First-principles data

* α-quartz SiO2(10-10) at 7.6 vicinal silanol groups/nm², etch step (*O)2SiF2 + HF(g) + NH3(g) → (*O)SiF3 + *OH + NH3(g) (HF breaking the Si-O back bond, with NH3 as the proton's relay; once the site has reacted with 1 HF), 1.31 nm² cell: HSE06-D3(BJ)//r²SCAN+rVV10 with a CCSD(T) cluster correction (remark: r2SCAN+rVV10 missed its lab check on barriers; a better way to the gas may need less; a lower path may exist; a proton is already shared or passed in the adsorbed state) max(E_later − E_earlier) over all pairs of states on the reaction pathway, desorption included 1.46 eV
* monoclinic HfO2 in P21/c, In on Hf's site next to N on O's site, charge +3, spin 1/2, on the O site with 3 Hf at a mean 2.08 Å, about C1 symmetry, nucleus: Hf with 7 O at 2.03 to 2.31 Å, 3.1 Å from the atom with the most spin: DFT-HSE06 (remark: the isotropic part lacks core polarization) isotropic component of the ¹⁷⁷Hf hyperfine tensor 21.5 MHz, ¹⁷⁷Hf anisotropic hyperfine parameter b (A∥ = a + 2b) 1.95 MHz
* clean GaN(10-10) slab, F atom (in F5W; bonded to W; F-W 1.88 Å) of the adsorbed product of the step WF6 → WF5* + F*, coverage 1.01 per nm²: r²SCAN on r²SCAN+rVV10 geometries (remark: the product may have lower forms) initial-state Bader charge of F (no core hole) -0.59 e
* pristine (001) facet of monoclinic-phase ZrO2, ordered monolayer of the phosphonic acid C12H27O3P (R-PO(OH)2 → RPO3H* + H*, R = dodecyl, H* on a surface anion), 3.73 molecules per nm², 1 per cell: rev-vdW-DF2 (remark: this kind of calculation missed its lab check; such changes were mostly too negative; the surface may rebuild to a lower form; includes a rearrangement of the surface) work function shift ΔΦ on coating (vacuum-level step, excluding band bending) -1.28 eV
* Br segregated at the Σ5 (310)[001] symmetric tilt grain boundary in bcc Mo, one solute atom per 0.78 nm²: RPBE (remark: only its sign in r2SCAN was checked against measurements) ΔW_sep per solute atom (Rice-Wang), solute at the most stable site of either fracture surface, negative for embrittlement -4.94 eV
* single Ta adatom at a close-packed step on vicinal Ir(100): DFT-PBEsol (remark: the same calculation in r2SCAN+rVV10 missed its lab check on barriers) migration barrier on the upper terrace, by hopping 1.534 eV, E_a for hopping along the step foot 1.023 eV, step-descent barrier by hopping, from the upper step edge 2.261 eV, ESB for a descending hop (descent transition state relative to terrace transition state) 0.944 eV, interlayer diffusion barrier by the exchange (push-out) mechanism, from the upper step edge 1.392 eV, E_ES (exchange), descent saddle relative to terrace saddle 0.075 eV
* otherwise H-passivated Si(001)-(2×1) surface, band of the Ge-H stretch of GeH bonded to three Si (one mode per cell) at the reacting site before the step Br* + H* → HBr(g) (at neighbouring atoms of two dimers in one row (Ge-Br and Ge-H)), 2.4 nm² cell: DFT-PBEsol mean internuclear distance r of the bonds taking part in the stretch 1.543 Å
* bare (110) surface of GaAs, band of the antisymmetric Mo-O stretch of O bonded to Ga and Mo (one mode per cell) at the reacting site after the step MoO2Cl2 → MoO2Cl* + Cl*, 1.4 nm² cell: DFT-PBEsol (remark: not checked against measurements; the product may have lower forms; rough, from few k-points) sum of the two in-plane components of the infrared intensity per cell 400 km/mol
* amorphous Ga2O3, Ga atom (bonded to 5 O; to 4 O without the defect; 3.73 Å from the defect) at an O vacancy holding one H (charge -1; as H on metal; the missing O was bonded to 3 Ga; nearest metals Ga at 1.6 Å, Ga at 1.9 Å, Ga at 2.1 Å, Ga at 3.2 Å and Ga at 3.4 Å): HSE06 on r²SCAN geometries (remark: such values missed their lab check; a learned potential made the glass; metals trap two of the electrons) ⁷¹Ga quadrupolar coupling constant C_Q -33.9 MHz
* aluminium nitride (AlN), complex formed by a scandium substitutional on aluminum and a boron substitutional on aluminum, charge +1, spin 1/2, about Cs symmetry, nucleus: Al with 4 N at 1.88 to 1.90 Å, 4.61 Å from the atom with the most spin, mean of 2 alike: DFT-HSE06 e²qQ/h of ²⁷Al -1.59 MHz, quadrupole asymmetry parameter 0.69, atomic spin population (Voronoi partitioning) 0.004 electrons, net p-electron spin within the atom's projector augmented-wave sphere 0.002 electrons, integrated d spin density inside the atomic PAW sphere 0.001 electrons